## the gas-phase ion-pair formation e⁻ + HC3N → NCCC⁻ + H⁺ + e⁻, parent molecule: cyanoacetylene
ωB97M-V//ωB97X-D3(BJ) results
remark: not checked against measurements
0 K thermochemical limit for the reaction: 14.87 eV

## amorphous Ta3N5 network, reaction Ta-N + HF → Ta-F + H-N of one molecule with one Ta-N bond, local geometry of one bond selected for a low transition state: length 2.11 Å, Ta–N–Ta angles involving it 91° and 138°, 7 N nearest neighbours at the attacked Ta, 3 Ta at the leaving N
r2SCAN+rVV10 results
remark: this method missed its lab check on reaction energies; a learned potential made the glass; other bonds change too; the search is unsure in glasses with a metal; the molecule splits at another bond first; the attacked bond doesn't fully break
G(products) − G(reactants) at 25 °C with each gas at 1 bar: -0.39 eV
G(products) − G(reactants) at 400 °C with each gas at 1 bar: 0.21 eV
G(products) − G(reactants) at 900 °C with each gas at 1 bar: 0.98 eV